DFT results

monoclinic CoRuP2 (space group P2_1/m, #11), neutral P-on-Ru antisite defect, 32-atom cell, from the pure elements
functional: GGA-PBEsol
formation energy E_f: 2.44 eV

monoclinic CuHg2InSe4 (space group Cm, #8), neutral Cu monovacancy, 32-atom cell, from the pure elements
functional: GGA-PBEsol
formation energy E_f: 0.59 eV

tetragonal V6MoRu (space group P4/mmm, #123)
functional: r²SCAN
density of electronic states g(E) within roughly 0.4 eV on either side of the Fermi level: 1.040 states/eV per atom

cubic EuPt2 (space group Fd-3m, #227), Ir dopant on a Pt site, 1 in 16
functional: HSE
ΔE_sub: 0.89 eV